Simulation summary

zinc-blende Si0.5Ge0.5, substitutional Ni on the Si site, an ordered alloy, charge -1, spin 1/2, about Cs symmetry, nucleus: Si with 4 Ge at 2.40 to 2.42 Å, 3.74 Å from the atom with the most spin, mean of 2 alike by r2SCAN on HSE06 geometries (remark: not the lowest state that a search found; not HSE06's ground state; the isotropic part lacks core polarization) → A_iso(²⁹Si) -20.1 MHz, ²⁹Si anisotropic HFCC A_aniso (A∥ = A_iso + 2A_aniso) -2.24 MHz